Calculated properties

Q: What does r2SCAN (on a learned potential's structure, coarse mesh, spin orbit: True) give for the W Σ9(114) GB (model 2) with one interstitial Cl atom at position 2 and one substitutional Cl atom at the large-volume site?
A: The segregation energy normalized by the number of defects is -2.94 eV.

Task: estimate the PET-MAD (a learned potential) result for a Σ11(113) grain boundary in Rh with substitutional Si at the loose site.
Answer: segregation energy normalized by the number of defects -0.54 eV and GB expansion eGB 0.997 Å